Computed values

Q: What does PBEsol ΔSCF on r2SCAN+rVV10 geometries give for a surface Si atom (bonded to 3 Si, and to C of the adsorbate; 0.5 Å below the adsorbate-free surface's top heavy atom) beside reacted Mo(CO)6 (split into C5MoO5 (on Si) and CO (on Si)) on bare Si(100), with buckled dimers (p(2×2)) (coverage 0.85 per nm²) (remark: its lab check passed, but had no case like this; other products may be lower)?
A: The Si 2p3/2 BE (vs. E_vac of the adsorbate-free surface, one-point calibration to experiment) is 105.27 eV and the silicon 2p3/2 core-electron binding energy shift (ΔCEBE) from the same level in the substrate is 0.93 eV.